PBE+D3(BJ) run on TiW2NbS8 [P3m1], -2% biaxial strain in the (0001) plane finished: density of states within about 0.4 eV of the Fermi level = 0.292 states/eV per atom, energy relative to the unstrained cell = 12.63 meV/atom, mean in-plane stress, positive in tension = -5.607 GPa
PBE run on Nb4CN3 [No. 156], 12% unlike-species pairs, P3m1 ordering finished: density of states within about 0.4 eV of the Fermi level = 0.421 states/eV per atom
LDA run on Mo2VReS8 [Pmm2], -1.2% biaxial strain in the (010) plane finished: density of states within about 0.4 eV of the Fermi level = 0.388 states/eV per atom
r2SCAN run on TaW2Mo [No. 15] finished: density of states within about 0.4 eV of the Fermi level = 0.408 states/eV per atom, energy relative to the C2/m order with 44% unlike pairs = 0.049 meV/atom
r2SCAN run on Mn2PtZn [No. 123] finished: density of states within about 0.4 eV of the Fermi level = 0.454 states/eV per atom, largest spin moment on one atom = 4.072 μB
PBEsol run on PbSi5C3Ge3 [No. 156], ε_[1-100] = +1.5%, uniaxial finished: density of states within about 0.4 eV of the Fermi level = 0.112 states/eV per atom, energy relative to the unstrained cell = 1.638 meV/atom, uniaxial stress, positive in tension = 2.132 GPa
r2SCAN run on Al6N5P [P3m1], -1% biaxial strain in the (0001) plane finished: density of states within about 0.4 eV of the Fermi level = 0.062 states/eV per atom, energy relative to the unstrained cell = 2.591 meV/atom, mean in-plane stress, positive in tension = -3.241 GPa
LDA run on Ta4WTi2C7 [No. 8], -1.6% biaxial strain parallel to (001) (remark: doubtful: the average over energy may be far from the value at the Fermi level itself, and can even change the other way) finished: density of states within about 0.4 eV of the Fermi level = 0.316 states/eV per atom